[r2SCAN+rVV10] clean Si(001)-(2×1) surface, gain peak (mostly the Ge-H stretch of GeH bonded to Ge and two Si) in the infrared difference spectrum (after less before, reacting groups only, field normal to the surface, 20 cm-1 line width) of the step SiH2Cl2(g) → SiHCl2* + H* (at the two atoms of one dimer (bare Ge and bare Ge)), 2.4 nm² surface cell (remark: the product may have lower forms): harmonic wavenumber = 2080 cm-1
[GGA-PBEsol] α-cristobalite SiO2(101) surface with 4.9 single silanol groups per nm², band of the bend of OH bonded to Si (the 2nd highest in wavenumber of 3 such; one mode per cell) at the reacting site after the step O-H* + Mo(NtBu)2(NMe2)2 → O-Mo(NtBu)2(NMe2)* + HNMe2, 1.6 nm² surface cell (remark: such values missed their lab check in r2SCAN+rVV10; the product may have lower forms): harmonic wavenumber = 1032 cm-1